Within LDA, the (11-20) surface of ordered Si0.5Ge0.5 (space group P3m1, No. 156) (H-passivated thin film, t = 7.9 Å) is found to have a conduction band minimum below the vacuum level of 3.6 eV. Within PBE, the (111) surface of L12 Cu3Au (space group Pm-3m) (6.6 Å film) is found to have a specific surface energy of 1.1 J/m^2. beta-GaSe (space group P6_3/mmc, No. 194) was studied in r²SCAN+D3(BJ), where its unit cell dimension a equals 3.753 angstrom, its unit-cell parameter c equals 16.06 angstrom, its ρ equals 5.040 g/cc, its average nearest-neighbor distance equals 2.443 angstrom and its average layer spacing d_avg equals 8.030 angstrom. In the lab, it shows a = 3.755, c = 15.94 Å (hexagonal) and a density of 5.03 g/cm³ (hexagonal). Arsenic replacing tin in GeSi2C2Sn (space group I-4m2, No. 119) (1 of 5 replaced) was studied in LDA, where its DOS within ~0.4 eV of EF equals 0.119 states/eV per atom.